Computed values

Within PBEsol, the (100) surface of Cu3Si (I4/mmm) (7.2 Å film) is found to have a vacuum work function of 4.70 eV.